DFT results

When the gas-phase dissociative electron attachment e⁻ + B(SMe)3 → B(SMe)2 + SMe⁻ is calculated with PBE0-D3(BJ)//ωB97X-D3(BJ) (remark: not checked against measurements), the thermodynamic threshold (T = 0 K) is 2.43 eV.